Computed values

crystal  case  theory  remark  electron capture cross-section σn at 300 K via direct multiphonon emission, defect charge q = 0 before capture [cm²]  electron capture cross-section σn at 150 K via direct multiphonon emission, defect charge q = 0 before capture [cm²]  electron capture cross-section σn at 450 K via direct multiphonon emission, defect charge q = 0 before capture [cm²]  direct multiphonon rate coefficient for electron capture at T = 300 K into the defect with initial charge q = 0 [cm³/s]  Ea of the electron capture cross section around 300 K, defect initially in charge state 0 [eV]
zinc-blende Si0.5Ge0.5  interstitial boron atom, ordered alloy, total magnetic moment 1 μB for q = 0 and 0 μB for q = -1, metastable configuration for q = 0  HSE06 + one-dimensional multiphonon theory  one charge is never the lowest (negative U); the carrier changes its orbital on the way; from an extrapolated curve; such values missed their lab check badly, and real capture can be far faster  2.9e-15  6.4e-16  4.4e-15  5.8e-08  0.04